Calculated properties

[hybrid DFT (HSE06)] HgMgO₂ (C2/c, monoclinic), (001) surface plane, 5.3 Å thick film: surface energy = 0.24 J/m²
[DFT (PBEsol)] Ni₂Pt₃Co₃ (Immm, orthorhombic), (100) surface plane, 9.1 Å thick film: surface energy = 2.58 J/m²
[DFT (r2SCAN)] Y₃As₂Bi (P3̄m1, trigonal), (101̄0) surface plane, 10.7 Å thick film: surface energy = 1.61 J/m²
[DFT (LDA)] silicon(IV) sulfide (Pna2₁, orthorhombic), (110) surface plane, 13.9 Å thick film (remark: doubtful: it includes the strain energy of another functional's geometry): surface energy = 0.64 J/m²
[HSEsol+SOC] HfRhPtIn (I-4m2), (100) surface, 4.2 Å film (remark: doubtful: it includes the strain energy of another functional's geometry): surface energy = 1.89 J/m²
[r2SCAN+SOC] Sn₂In₃Ag₂ (C2/m, monoclinic), (100) surface plane, 8.3 Å thick film (remark: doubtful: it includes the strain energy of another functional's geometry): surface energy = 0.40 J/m²
[DFT (PBEsol)] ZnAgHf (P6̄m2, hexagonal), (112̄0) surface plane, 6.8 Å thick film: surface energy = 1.74 J/m²
[hybrid DFT (HSE06)] SnKH (Ama2, orthorhombic), (100) surface plane, 9.3 Å thick film: surface energy = 0.43 J/m²
[DFT (PBEsol)] CuAg₃Co₂ (P3m1, trigonal), (112̄0) surface plane, 6.7 Å thick film: surface energy = 1.28 J/m²
[SOGGA] Ni3Te2Se4 (C2/m), (010) surface, 7.3 Å film (remark: doubtful: it includes the strain energy of another functional's geometry): surface energy = 0.75 J/m²
[DFT (PBEsol)] SnRhSr (P4/nmm, tetragonal), (100) surface plane, 6.7 Å thick film: surface energy = 0.78 J/m²
[r2SCAN+D3(BJ)-ATM+SOC] Zn5SSe2Te2 (Cm), (010) surface, 8.2 Å film (remark: doubtful: it includes the strain energy of another functional's geometry): surface energy = 0.45 J/m²
[DFT (r2SCAN)] Mg2Cu3P (P63/mmc), (10-10) surface, 12.9 Å film: surface energy = 1.15 J/m²
[DFT (PBEsol)] MoW₄Ta (P2₁/m, monoclinic), (001) surface plane, 15.5 Å thick film: surface energy = 3.50 J/m²
[hybrid DFT (HSE06)] double perovskite CdBa₂TeO₆, (110) surface plane, 5.9 Å thick film: surface energy = 0.99 J/m²
[DFT (PBEsol)] BeNaP (P6₃/mmc, hexagonal), (112̄0) surface plane, 7.3 Å thick film: surface energy = 1.04 J/m²
[DFT (PBEsol)] GaNiRuMn (F4̄3m, cubic), (110) surface plane, 8.3 Å thick film: surface energy = 2.10 J/m²
[rev-vdW-DF2] AlNaSe₂ (I4̄2d, tetragonal), (110) surface plane, 11.7 Å thick film (remark: doubtful: it includes the strain energy of another functional's geometry): surface energy = 0.52 J/m²
[DFT (PBEsol)] CoSmSb₂ (P4/nmm, tetragonal), (100) surface plane, 8.6 Å thick film: surface energy = 0.90 J/m²
[SevenNet-l3i5 (machine-learned potential)] MoTaN (P4/nmm, tetragonal), (110) surface plane, 6.5 Å thick film: surface energy = 2.28 J/m²
[DFT (PBEsol)] CuCo₂Ti₂ (P4/mbm, tetragonal), (100) surface plane, 13.3 Å thick film: surface energy = 2.41 J/m²
[DFT (r2SCAN)] GaMg₃ (Pm3̄m, cubic), (111) surface plane, 10.0 Å thick film: surface energy = 0.61 J/m²
[DFT (PBEsol)] MgZn3O4 (Cmcm), (010) surface, 7.8 Å film: surface energy = 2.63 J/m²
[DFT (PBEsol)] NaCl-type neptunium monotelluride, (110) surface plane, 8.6 Å thick film: surface energy = 1.02 J/m²